Relaxed structures from a DFT study of an As vacancy near the interface of HfO2 on In-terminated InAs(001)

They can include metastable forms and reference structures, such as a clean host or a free molecule. Learned potentials proposed many of the starting structures, and made any amorphous part.

A periodic cell (As39H2Hf42In48O95, charge -2, net moment 1 μB), relaxed in HSE06:
226
Lattice="12.2171 0 0 0 12.2171 0 -0.5656 0.4822 28.2393" pbc="T T T"
O 0.894 0.752 0.049
In 12.031 2.769 0.244
In 5.9 3.274 0.218
In 8.609 6.886 0.421
In 9.293 11.887 0.455
In 2.858 0.117 0.743
In 2.741 6.515 0.773
As 10.661 7.953 1.622
As 1.209 4.613 1.732
As 7.38 4.884 1.724
As 7.364 10.768 1.796
As 10.382 1.596 1.85
As 4.567 1.675 1.933
As 4.534 8.003 1.859
As 1.312 10.684 2.036
In 11.894 6.205 3.212
In 2.888 3.213 3.272
In 8.854 3.256 3.272
In 9.018 9.253 3.265
In 5.964 0.085 3.432
In 11.991 0.103 3.378
In 5.89 6.305 3.375
In 2.891 9.234 3.496
As 1.354 1.663 4.811
As 10.448 4.685 4.812
As 1.277 7.635 4.83
As 7.46 1.673 4.885
As 4.347 4.746 4.853
As 7.489 7.776 4.857
As 4.431 10.789 4.947
As 10.445 10.799 4.878
In 12.019 3.162 6.335
In 12.008 9.226 6.342
In 5.87 3.179 6.365
In 2.801 6.198 6.427
In 8.955 6.203 6.376
In 5.963 9.258 6.441
In 2.835 12.321 6.362
In 8.953 12.325 6.426
As 4.357 1.611 7.868
As 10.531 1.619 7.887
As 1.263 4.684 7.937
As 7.405 4.699 7.877
As 4.376 7.73 7.9
As 10.496 7.708 7.891
As 1.349 10.734 7.859
As 7.477 10.767 7.982
In 2.804 3.101 9.384
In 8.978 3.176 9.355
In 5.881 6.207 9.442
In 12.018 12.223 9.386
In 5.853 12.285 9.424
In 11.987 6.239 9.508
In 2.873 9.247 9.463
In 8.993 9.169 9.5
As 7.452 1.621 10.806
As 1.264 1.576 10.892
As 4.351 4.607 10.856
As 10.384 4.729 10.961
As 1.348 7.743 11.025
As 7.424 7.66 11.021
As 10.646 10.615 10.971
As 4.412 10.725 11.012
In 8.95 12.18 12.191
In 11.853 3.066 12.358
In 6.069 3.259 12.359
In 2.846 6.088 12.442
In 2.82 12.301 12.413
In 8.812 6.088 12.678
In 5.951 9.178 12.657
In -0.006 9.266 12.765
As 4.468 1.678 13.686
As 10.169 1.625 13.76
As 1.16 4.499 13.909
As 7.692 10.749 13.934
As 10.522 7.622 14.128
As 7.07 4.808 14.22
As 1.538 10.945 14.246
In 4.095 6.905 14.772
In 5.976 12.329 15.117
In 3.088 3.283 15.216
In 11.85 0.398 15.282
In 8.467 2.864 15.437
In 11.543 5.555 15.465
In 9.425 9.444 15.687
O 3.704 5.151 16.027
In 3.37 9.456 15.96
O 11.089 10.788 16.037
O 10.106 4.16 16.081
O 5.206 10.763 16.239
O 6.65 1.657 16.433
O 2.703 1.835 16.591
O -0.176 1.952 16.8
H 8.279 9.353 16.967
O 9.356 1.796 17.173
O 1.599 9.263 17.367
O 10.939 8.384 17.594
O 11.805 5.407 17.666
O 8.483 6.585 17.684
Hf -0.224 10.133 17.733
Hf 10.699 3.253 17.79
O 5.587 6.443 17.875
O 4.165 9.105 17.941
Hf 1.456 1.755 18.019
Hf 3.978 5.362 18.036
Hf 5.841 1.845 18.248
O 4.734 3.424 18.24
Hf 5.712 10.391 18.195
O 0.811 11.971 18.296
Hf 10.272 6.76 18.503
O 7.557 11.435 18.541
O 4.918 12.31 18.5
O 2.293 3.921 18.582
O 10.142 10.949 18.608
O 2.345 6.56 18.74
Hf 9.085 0.541 18.764
Hf 7.109 6.854 19.01
O 6.96 8.935 19.036
O 9.752 4.601 19.135
Hf 2.588 8.711 19.13
O 0.098 3.125 19.185
O 7.546 2.058 19.262
Hf 0.812 5.199 19.4
O 10.034 2.141 19.638
O 2.574 1.277 19.674
O 0.463 9.673 19.7
Hf 8.68 10.014 19.728
O 2.912 10.611 19.83
O 9.094 7.839 19.898
O 11.799 6.887 19.981
O 4.352 5.107 20.102
O 7.264 5.109 20.122
Hf 3.474 3.281 20.227
Hf 8.472 3.523 20.305
O 4.333 7.957 20.263
O 5.363 10.498 20.274
O 5.031 1.938 20.413
Hf 1.243 11.578 20.375
Hf 4.248 12.158 20.459
O 11.736 0.351 20.598
O 9.019 11.891 20.737
O 2.118 4.945 21.003
Hf 11.533 2.423 21.093
O 1.839 7.898 21.147
Hf -0.052 8.458 21.262
O 10.234 9.594 21.274
O -0.3 4.559 21.413
Hf 3.463 6.527 21.425
O 6.896 7.352 21.49
Hf 5.617 8.943 21.521
O 7.685 9.812 21.732
O 1.219 2.557 21.841
O 2.662 12.228 21.841
O 5.816 12.398 21.907
O 6.966 3.319 22.038
O 9.713 3.276 21.986
Hf 8.883 8.007 22.021
O 8.883 5.91 22.083
Hf 10.583 11.557 22.081
O 0.409 10.503 22.191
O 3.72 2.944 22.284
Hf 6.911 5.342 22.313
O 5.011 5.658 22.535
Hf 5.505 2.006 22.593
O 11.176 1.222 22.712
O 10.865 7.492 22.664
Hf 10.56 5.131 22.815
O 4.241 8.083 22.828
Hf 1.407 4.496 22.884
Hf 2.328 1.492 23.221
Hf 7.154 11.442 23.155
O 2.733 5.907 23.323
O 5.578 10.156 23.253
O 9.035 12.288 23.427
O 0.08 5.665 23.844
Hf 9.835 1.976 23.984
O 8.617 8.093 23.996
O 4.084 1.096 24.115
O 6.697 1.105 24.091
O 11.078 3.552 24.141
O 10.85 10.667 24.063
O 1.877 3.198 24.331
O 6.879 5.374 24.349
O 1.027 0.456 24.363
Hf 4.526 6.193 24.432
Hf 0.728 10.627 24.36
Hf 4.269 9.289 24.574
O 9.833 5.771 24.699
O 0.388 8.626 24.72
O 2.75 10.615 24.731
Hf 10.598 7.858 24.807
O 8.389 3.049 24.909
O 7.761 10.565 24.97
O 5.767 7.855 25.088
O 3.194 7.686 25.288
O 4.131 4.587 25.428
O 10.637 0.979 25.533
Hf 11.581 4.84 25.725
Hf 7.494 8.612 25.732
Hf 9.615 11.233 25.656
Hf 8.248 4.904 25.874
Hf 7.005 1.845 25.953
O 9.71 9.163 26.05
Hf 3.91 12.283 26.003
Hf 1.348 7.4 26.113
O 5.046 10.468 26.079
O 1.369 5.368 26.195
Hf 0.347 1.029 26.295
Hf 2.542 3.704 26.288
O 11.535 6.849 26.255
O 0.229 11.143 26.331
O 2.431 1.474 26.503
O 0.265 3.15 26.583
O 8.094 6.778 26.633
O 8.222 0.517 26.664
O 5.288 1.276 26.701
O 6.898 3.663 26.969
O 10.039 4.365 26.981
H 2.882 6.725 27.423
O 6.931 8.915 27.677
O 10.089 11.191 27.678
O 1.004 8.461 27.767
O 3.503 11.513 27.868
O 3.391 4.076 27.99
In -0.393 10.046 28.169
In 5.177 10.121 28.22

A periodic cell (As39H2Hf42In48O95, charge -3), relaxed in HSE06:
226
Lattice="12.2171 0 0 0 12.2171 0 -0.5656 0.4822 28.2393" pbc="T T T"
O 0.899 0.756 0.049
In 12.037 2.771 0.247
In 5.9 3.273 0.221
In 8.608 6.888 0.421
In 9.293 11.891 0.454
In 2.858 0.116 0.748
In 2.741 6.518 0.773
As 10.664 7.951 1.619
As 1.214 4.613 1.733
As 7.383 4.882 1.723
As 10.386 1.596 1.849
As 7.367 10.768 1.794
As 4.57 1.672 1.935
As 4.54 8.001 1.857
As 1.313 10.68 2.037
In 11.9 6.205 3.217
In 2.893 3.212 3.28
In 8.858 3.252 3.276
In 9.021 9.251 3.269
In 5.967 0.082 3.438
In 11.993 0.1 3.383
In 5.892 6.299 3.379
In 2.9 9.235 3.499
As 1.362 1.657 4.811
As 10.454 4.68 4.811
As 1.294 7.627 4.826
As 7.467 1.667 4.886
As 4.356 4.738 4.86
As 7.49 7.773 4.855
As 10.451 10.792 4.88
As 4.438 10.785 4.953
In 12.028 3.157 6.34
In 12.024 9.218 6.342
In 5.876 3.162 6.381
In 2.819 6.2 6.44
In 8.955 6.196 6.379
In 2.844 12.322 6.376
In 8.951 12.311 6.436
In 5.966 9.248 6.456
As 4.376 1.589 7.89
As 10.538 1.609 7.881
As 1.28 4.675 7.933
As 7.404 4.694 7.88
As 4.388 7.724 7.921
As 10.504 7.702 7.874
As 1.367 10.72 7.859
As 7.48 10.756 7.99
In 2.832 3.105 9.395
In 8.978 3.163 9.351
In -0.184 12.212 9.38
In 5.913 6.215 9.48
In 11.989 6.229 9.491
In 8.998 9.143 9.503
In 2.909 9.27 9.5
In 5.829 12.221 9.476
As 7.449 1.605 10.792
As 1.292 1.558 10.878
As 4.348 4.626 10.883
As 10.411 4.7 10.944
As 1.336 7.743 11.002
As 7.437 7.687 11.04
As 10.655 10.607 10.956
As 4.486 10.628 11.106
In 8.953 12.164 12.177
In 11.865 3.028 12.346
In 6.076 3.245 12.358
In 2.857 12.264 12.376
In 2.773 6.075 12.462
In 8.832 6.078 12.637
In -0.007 9.254 12.764
In 5.848 8.839 12.952
As 10.178 1.601 13.744
As 4.47 1.666 13.679
As 1.137 4.462 13.915
As 7.644 10.724 13.852
As 10.503 7.64 14.131
As 7.105 4.79 14.202
As 1.538 10.959 14.226
In 4.041 7.035 14.69
In 5.988 12.309 15.1
In 3.121 3.304 15.205
In 11.87 0.401 15.264
In 8.491 2.86 15.405
In 11.534 5.571 15.45
In 9.353 9.561 15.574
O 3.742 5.166 16.002
In 3.302 9.445 15.969
O 11.079 10.808 16.036
O 10.114 4.162 16.08
O 5.207 10.757 16.237
O 6.645 1.639 16.431
O 2.719 1.856 16.59
O -0.17 1.961 16.796
H 8.371 9.337 16.978
O 9.359 1.798 17.168
O 1.58 9.282 17.386
O 10.968 8.381 17.641
O 11.804 5.411 17.668
O 8.485 6.581 17.691
Hf -0.255 10.137 17.73
Hf 10.703 3.254 17.781
O 5.586 6.457 17.883
Hf 1.465 1.768 18.008
Hf 3.978 5.375 17.997
O 4.147 9.12 17.95
Hf 5.838 1.844 18.232
O 4.74 3.435 18.242
Hf 5.7 10.393 18.18
O 0.813 11.988 18.301
Hf 10.274 6.762 18.506
O 7.551 11.439 18.541
O 4.909 12.312 18.498
O 2.297 3.93 18.569
O 10.139 10.963 18.617
O 2.342 6.567 18.733
Hf 9.076 0.55 18.757
Hf 7.111 6.859 19.01
O 6.956 8.94 19.029
O 9.751 4.596 19.138
Hf 2.575 8.721 19.133
O 0.1 3.131 19.188
O 7.541 2.063 19.253
Hf 0.815 5.207 19.388
O 10.031 2.139 19.637
O 2.573 1.287 19.672
O 0.457 9.69 19.708
Hf 8.672 10.019 19.721
O 2.91 10.614 19.844
O 9.089 7.844 19.903
O 11.797 6.883 19.994
O 4.353 5.124 20.091
O 7.265 5.113 20.126
Hf 3.491 3.299 20.207
Hf 8.47 3.524 20.299
O 4.327 7.966 20.267
O 5.363 10.504 20.275
O 5.034 1.942 20.412
Hf 1.241 11.597 20.358
Hf 4.248 12.163 20.456
O 11.728 0.353 20.606
O 9.008 11.895 20.743
O 2.118 4.942 20.996
Hf 11.527 2.429 21.09
O 1.835 7.9 21.148
Hf -0.055 8.466 21.259
O 10.229 9.599 21.276
O -0.302 4.561 21.42
Hf 3.462 6.528 21.416
O 6.892 7.358 21.492
Hf 5.612 8.949 21.518
O 7.68 9.816 21.733
O 2.661 12.239 21.839
O 1.202 2.556 21.854
O 5.814 12.403 21.907
O 6.962 3.323 22.04
O 9.707 3.283 21.985
Hf 8.88 8.015 22.02
O 8.882 5.919 22.087
Hf 10.579 11.561 22.079
O 0.405 10.509 22.2
O 3.714 2.948 22.274
Hf 6.91 5.347 22.308
O 5.009 5.659 22.531
Hf 5.499 2.013 22.587
O 11.164 1.228 22.713
O 10.862 7.501 22.669
Hf 10.558 5.136 22.815
O 4.241 8.084 22.831
Hf 1.404 4.497 22.877
Hf 7.152 11.446 23.148
Hf 2.325 1.497 23.217
O 2.73 5.91 23.317
O 5.574 10.163 23.253
O 9.032 12.288 23.438
O 0.079 5.666 23.846
Hf 9.831 1.98 23.987
O 8.613 8.099 23.998
O 4.083 1.105 24.116
O 6.694 1.111 24.087
O 11.069 3.557 24.146
O 10.846 10.668 24.068
O 1.877 3.205 24.33
O 6.877 5.38 24.347
O 1.023 0.461 24.362
Hf 4.521 6.2 24.425
Hf 0.726 10.632 24.352
Hf 4.267 9.293 24.573
O 9.831 5.778 24.701
O 0.386 8.631 24.724
O 2.749 10.622 24.728
Hf 10.594 7.865 24.806
O 8.384 3.054 24.908
O 7.754 10.569 24.97
O 5.762 7.859 25.089
O 3.188 7.692 25.285
O 4.126 4.596 25.425
O 10.636 0.984 25.535
Hf 11.577 4.844 25.725
Hf 7.49 8.616 25.731
Hf 9.608 11.238 25.652
Hf 7 1.849 25.949
Hf 8.243 4.909 25.871
Hf 3.906 12.288 26.001
Hf 1.345 7.404 26.113
O 9.704 9.167 26.052
O 5.043 10.471 26.08
O 1.365 5.372 26.2
Hf 0.347 1.03 26.294
Hf 2.539 3.709 26.285
O 11.532 6.855 26.255
O 0.233 11.148 26.333
O 2.429 1.479 26.498
O 0.262 3.153 26.581
O 8.089 6.781 26.633
O 8.218 0.523 26.663
O 5.285 1.278 26.701
O 6.893 3.666 26.966
O 10.035 4.37 26.981
H 2.882 6.73 27.421
O 6.93 8.918 27.677
O 10.088 11.197 27.674
O 1.004 8.464 27.768
O 3.5 11.517 27.866
O 3.393 4.075 27.986
In -0.394 10.052 28.168
In 5.175 10.123 28.22

A periodic cell (As39H2Hf42In48O95, charge -4, net moment 1 μB), relaxed in HSE06:
226
Lattice="12.2171 0 0 0 12.2171 0 -0.5656 0.4822 28.2393" pbc="T T T"
O 0.883 0.757 0.051
In 5.9 3.284 0.231
In 12.035 2.773 0.252
In 8.612 6.898 0.42
In 9.296 11.909 0.452
In 2.86 0.134 0.736
In 2.741 6.543 0.789
As 10.658 7.977 1.619
As 1.205 4.638 1.727
As 7.375 4.912 1.722
As 7.358 10.798 1.782
As 10.374 1.621 1.85
As 4.562 1.695 1.936
As 4.531 8.038 1.864
As 1.312 10.712 2.037
In 11.908 6.244 3.219
In 2.89 3.253 3.275
In 8.858 3.296 3.278
In 9.014 9.292 3.261
In 5.972 0.116 3.437
In 11.995 0.14 3.382
In 5.899 6.349 3.379
In 2.895 9.28 3.511
As 1.35 1.715 4.802
As 10.454 4.732 4.805
As 4.34 4.806 4.837
As 1.281 7.682 4.832
As 7.456 1.723 4.877
As 7.491 7.826 4.857
As 10.435 10.846 4.862
As 4.431 10.841 4.954
In 12.035 3.228 6.348
In 11.999 9.284 6.341
In 2.847 0.184 6.372
In 8.954 0.161 6.426
In 5.873 3.253 6.355
In 2.818 6.263 6.446
In 8.981 6.27 6.384
In 5.952 9.299 6.458
As 1.335 10.815 7.823
As 4.342 1.734 7.858
As 10.531 1.685 7.871
As 1.272 4.754 7.941
As 7.419 4.763 7.853
As 4.383 7.779 7.925
As 10.512 7.771 7.9
As 7.468 10.832 7.961
In 5.834 0.161 9.378
In 2.836 3.233 9.449
In 8.993 3.256 9.353
In -0.177 12.318 9.388
In -0.181 6.332 9.544
In 5.927 6.25 9.477
In 8.968 9.223 9.502
In 2.838 9.335 9.454
As 7.457 1.69 10.767
As 1.255 1.696 10.903
As 4.317 4.785 10.938
As 10.652 10.684 10.915
As 4.397 10.84 10.916
As 10.403 4.806 10.952
As 7.362 7.81 11.045
As 1.417 7.794 11.063
In 8.97 12.247 12.151
In 5.981 3.274 12.289
In 11.925 3.235 12.433
In 2.762 12.303 12.367
In 8.841 6.249 12.6
In 3.27 6.637 12.747
In 5.494 9.034 12.73
In -0.008 9.324 12.72
As 4.461 1.642 13.652
As 10.209 1.679 13.729
As 7.611 10.72 13.707
As 1.273 4.746 13.903
As 7.198 4.741 14.118
As 10.519 7.674 14.136
As 1.525 10.939 14.232
In 6.105 12.364 15.032
In 2.998 3.201 15.136
In 11.859 0.371 15.237
In 5.13 6.406 15.191
In 8.5 2.808 15.443
In 11.534 5.55 15.457
In 9.292 9.605 15.496
In 3.994 9.281 15.552
O 11.024 10.807 16.038
O 10.079 4.158 16.11
O 3.845 4.865 16.095
O 5.523 10.782 16.248
O 6.667 1.674 16.438
O 2.642 1.769 16.548
O -0.209 1.95 16.803
H 8.295 9.377 16.891
O 9.342 1.768 17.213
O 1.446 9.121 17.438
O 11.771 5.384 17.688
O 8.414 6.537 17.725
O 10.858 8.351 17.655
Hf -0.29 10.067 17.714
Hf 10.683 3.234 17.799
O 5.568 6.331 17.798
O 4.191 9.086 17.808
Hf 1.428 1.712 17.992
Hf 3.937 5.228 18.06
Hf 5.733 10.365 18.191
Hf 5.845 1.772 18.251
O 4.693 3.301 18.335
O 0.777 11.945 18.285
Hf 10.22 6.725 18.524
O 4.892 12.26 18.506
O 2.264 3.861 18.587
O 10.103 10.939 18.636
O 7.534 11.434 18.623
O 2.35 6.492 18.713
Hf 9.081 0.517 18.804
Hf 7.033 6.82 19.021
Hf 2.613 8.677 18.96
O 6.969 8.903 19.025
O 0.07 3.108 19.203
O 9.72 4.569 19.162
O 7.523 2.031 19.3
Hf 0.789 5.177 19.385
O 2.548 1.221 19.659
O 10.015 2.118 19.677
O 0.321 9.722 19.736
Hf 8.677 9.981 19.747
O 2.88 10.545 19.785
O 9.066 7.802 19.928
O 11.774 6.843 19.998
O 4.327 5.027 20.115
O 7.233 5.088 20.14
O 4.434 7.847 20.214
Hf 3.423 3.196 20.254
Hf 8.451 3.499 20.329
O 5.334 10.439 20.288
Hf 1.217 11.543 20.319
O 4.989 1.86 20.464
Hf 4.222 12.091 20.461
O 11.726 12.547 20.62
O 9.011 11.865 20.793
O 2.089 4.931 20.994
Hf 11.522 2.397 21.101
O 1.849 7.892 21.062
Hf -0.044 8.439 21.235
O 10.209 9.565 21.31
O -0.313 4.516 21.447
Hf 3.443 6.51 21.379
O 6.901 7.324 21.525
Hf 5.607 8.897 21.525
O 7.668 9.778 21.738
O 1.245 2.532 21.803
O 2.644 12.185 21.832
O 5.811 12.34 21.914
O 9.694 3.243 22.015
Hf 8.882 7.974 22.03
O 6.939 3.293 22.051
O 8.873 5.871 22.096
Hf 10.592 11.526 22.101
O 0.4 10.473 22.228
O 3.711 2.933 22.315
Hf 6.895 5.319 22.328
O 5.001 5.676 22.526
Hf 5.486 1.96 22.587
O 11.183 1.204 22.736
O 10.863 7.468 22.68
Hf 10.552 5.107 22.834
O 4.186 8.095 22.801
Hf 1.404 4.474 22.877
Hf 7.16 11.405 23.134
Hf 2.312 1.457 23.207
O 2.716 5.898 23.3
O 5.588 10.121 23.272
O 9.04 12.257 23.465
O 0.079 5.636 23.856
Hf 9.82 1.958 23.986
O 8.61 8.072 24.011
O 4.067 1.055 24.104
O 6.697 1.084 24.082
O 10.844 10.636 24.091
O 11.057 3.535 24.168
O 1.852 3.164 24.324
O 1.024 0.435 24.372
O 6.87 5.349 24.359
Hf 4.49 6.177 24.418
Hf 0.722 10.605 24.361
Hf 4.257 9.271 24.566
O 9.828 5.763 24.715
O 0.384 8.609 24.739
O 2.743 10.599 24.736
Hf 10.589 7.851 24.815
O 8.381 3.036 24.918
O 7.747 10.544 24.975
O 5.747 7.831 25.075
O 3.176 7.667 25.282
O 4.111 4.561 25.398
O 10.63 0.968 25.543
Hf 11.577 4.829 25.734
Hf 7.474 8.595 25.725
Hf 9.594 11.22 25.657
Hf 6.987 1.83 25.942
Hf 8.239 4.89 25.883
Hf 3.89 12.258 25.999
Hf 1.339 7.39 26.13
O 9.692 9.149 26.062
O 5.028 10.445 26.082
O 1.368 5.359 26.201
Hf 0.334 1.013 26.299
Hf 2.529 3.684 26.28
O 11.529 6.84 26.266
O 0.236 11.136 26.349
O 2.421 1.462 26.509
O 0.265 3.144 26.587
O 8.076 6.765 26.637
O 8.206 0.51 26.66
O 5.272 1.252 26.683
O 6.885 3.646 26.973
O 10.032 4.357 26.991
H 2.879 6.724 27.438
O 6.921 8.911 27.671
O 10.08 11.197 27.678
O 0.999 8.464 27.777
O 3.493 11.511 27.871
O 3.397 4.07 27.966
In -0.399 10.057 28.185
In 5.173 10.123 28.223

A periodic cell (As39H2Hf42In48O95, net moment 1 μB), relaxed in HSE06:
226
Lattice="12.2171 0 0 0 12.2171 0 -0.5656 0.4822 28.2393" pbc="T T T"
O 0.914 0.749 0.051
In 5.901 3.284 0.225
In 12.058 2.761 0.256
In 8.613 6.885 0.409
In 9.301 11.887 0.451
In 2.868 0.1 0.76
In 2.748 6.526 0.764
As 10.662 7.953 1.617
As 1.223 4.621 1.732
As 7.391 4.89 1.723
As 10.388 1.601 1.846
As 7.368 10.772 1.789
As 4.575 1.676 1.929
As 4.537 8.013 1.862
As 1.312 10.681 2.047
In 11.905 6.213 3.207
In 2.905 3.222 3.266
In 8.875 3.273 3.269
In 9.028 9.268 3.256
In 5.984 0.1 3.427
In 12.004 0.122 3.376
In 5.906 6.322 3.369
In 2.908 9.251 3.505
As 1.369 1.683 4.814
As 10.464 4.702 4.823
As 4.362 4.763 4.846
As 1.286 7.651 4.828
As 7.476 1.694 4.885
As 7.507 7.793 4.858
As 10.458 10.815 4.872
As 4.444 10.819 4.956
In 12.047 3.19 6.338
In 12.028 9.256 6.328
In 2.855 0.142 6.37
In 8.982 0.139 6.412
In 5.897 3.216 6.352
In 2.81 6.208 6.411
In 8.977 6.232 6.379
In 5.985 9.284 6.424
As 10.555 1.647 7.89
As 4.36 1.686 7.876
As 7.423 4.733 7.889
As 10.546 7.724 7.898
As 4.389 7.751 7.877
As 1.362 10.765 7.864
As 1.29 4.709 7.956
As 7.507 10.792 7.97
In 9.014 3.215 9.343
In 5.895 12.362 9.349
In 2.848 3.187 9.442
In 5.855 6.218 9.422
In 2.855 9.224 9.425
In -0.175 12.261 9.386
In -0.172 6.274 9.532
In 9.058 9.211 9.463
As 7.484 1.654 10.787
As 1.286 1.619 10.902
As 4.384 10.804 10.911
As 4.332 4.741 10.964
As 10.411 4.77 10.968
As 7.462 7.676 10.976
As 10.665 10.661 10.992
As 1.43 7.742 11.095
In 8.973 12.237 12.204
In 6.062 3.281 12.285
In 6.273 9.6 12.264
In 11.927 3.154 12.367
In 2.869 12.37 12.4
In 8.861 6.146 12.666
In -0.018 9.236 12.73
In 2.968 6.272 12.755
As 4.508 1.708 13.666
As 10.215 1.684 13.742
As 1.226 4.543 13.985
As 7.763 10.773 13.993
As 10.57 7.59 14.146
As 7.189 4.723 14.171
As 1.506 11.011 14.197
In 5.123 6.471 15.077
In 6.009 12.375 15.079
In 3.078 3.19 15.243
In 11.785 0.42 15.329
In 8.491 2.784 15.476
In 11.551 5.502 15.498
In 9.537 9.248 15.863
O 3.841 4.971 16.041
O 11.092 10.781 16.048
O 10.078 4.138 16.11
In 3.124 10.083 16.133
O 5.117 10.873 16.213
O 6.672 1.677 16.432
O 2.702 1.723 16.602
O -0.167 1.968 16.803
H 8.149 9.412 16.861
O 9.388 1.735 17.178
O 1.536 9.309 17.349
O 8.447 6.582 17.649
O 10.857 8.387 17.559
O 11.782 5.393 17.676
O 5.558 6.429 17.718
Hf 10.691 3.235 17.816
O 4.083 9.14 17.789
Hf -0.283 10.181 17.786
Hf 1.451 1.74 18.037
Hf 3.925 5.332 18.032
Hf 5.693 10.385 18.187
Hf 5.831 1.832 18.256
O 4.708 3.393 18.277
O 0.786 11.962 18.298
Hf 10.228 6.723 18.515
O 7.522 11.42 18.526
O 4.897 12.3 18.489
O 2.274 3.913 18.557
O 10.099 10.922 18.613
O 2.306 6.556 18.693
Hf 9.055 0.531 18.795
Hf 7.054 6.827 18.958
O 6.914 8.911 18.997
O 9.735 4.613 19.133
Hf 2.561 8.688 19.112
O 0.089 3.114 19.194
O 7.541 2.052 19.256
Hf 0.784 5.182 19.416
O 10.014 2.145 19.638
O 2.585 1.294 19.679
O 0.451 9.639 19.699
Hf 8.629 9.989 19.743
O 2.884 10.609 19.776
O 9.036 7.818 19.871
O 11.762 6.886 19.964
O 4.348 5.129 20.058
O 7.233 5.105 20.071
Hf 3.483 3.264 20.214
O 4.305 7.962 20.192
O 5.334 10.481 20.229
Hf 8.45 3.529 20.313
O 5.039 1.914 20.404
Hf 1.22 11.533 20.428
Hf 4.227 12.153 20.455
O 11.723 12.546 20.584
O 8.994 11.873 20.736
O 2.125 4.923 20.984
Hf 11.52 2.404 21.102
O 1.823 7.875 21.11
Hf -0.074 8.434 21.277
O 10.21 9.563 21.255
O -0.305 4.558 21.393
Hf 3.453 6.522 21.409
O 6.861 7.333 21.48
Hf 5.599 8.93 21.501
O 7.657 9.79 21.7
O 1.196 2.538 21.848
O 2.643 12.196 21.835
O 5.791 12.372 21.9
O 6.955 3.313 22.014
O 9.708 3.267 21.976
O 8.864 5.878 22.043
Hf 8.857 7.974 22.012
Hf 10.558 11.534 22.09
O 0.389 10.475 22.178
O 3.714 2.919 22.26
Hf 6.888 5.331 22.321
O 4.984 5.631 22.515
Hf 5.496 1.984 22.589
O 10.841 7.465 22.65
O 11.149 1.194 22.701
Hf 10.544 5.113 22.808
O 4.22 8.073 22.78
Hf 1.397 4.485 22.874
Hf 2.315 1.482 23.229
O 5.564 10.13 23.228
Hf 7.132 11.432 23.172
O 2.713 5.906 23.297
O 9.017 12.267 23.42
O 0.067 5.647 23.831
Hf 9.828 1.957 23.998
O 8.594 8.078 23.975
O 4.08 1.081 24.094
O 6.687 1.085 24.082
O 11.07 3.532 24.128
O 10.834 10.649 24.056
O 1.875 3.191 24.318
O 6.859 5.361 24.334
O 1.005 0.443 24.351
Hf 4.505 6.174 24.42
Hf 0.713 10.614 24.382
Hf 4.252 9.273 24.559
O 9.817 5.756 24.679
O 0.366 8.607 24.704
O 2.736 10.603 24.714
Hf 10.578 7.843 24.802
O 8.371 3.034 24.892
O 7.737 10.549 24.966
O 5.745 7.836 25.062
O 3.173 7.672 25.257
O 4.117 4.57 25.41
O 10.632 0.958 25.533
Hf 11.568 4.826 25.716
Hf 7.469 8.591 25.723
Hf 9.596 11.215 25.66
Hf 8.244 4.885 25.879
Hf 6.995 1.832 25.954
O 9.683 9.145 26.038
Hf 3.899 12.266 25.999
Hf 1.333 7.387 26.105
O 5.027 10.443 26.063
O 1.356 5.356 26.188
O 11.519 6.835 26.245
Hf 0.345 1.018 26.301
Hf 2.534 3.694 26.286
O 0.233 11.128 26.334
O 2.423 1.466 26.471
O 0.25 3.138 26.577
O 8.08 6.765 26.619
O 8.217 0.503 26.656
O 5.28 1.253 26.686
O 6.893 3.647 26.967
O 10.019 4.357 26.961
H 2.881 6.727 27.409
O 6.916 8.902 27.665
O 10.088 11.178 27.672
O 0.995 8.453 27.756
O 3.5 11.507 27.862
O 3.393 4.07 27.978
In -0.396 10.034 28.185
In 5.175 10.115 28.215
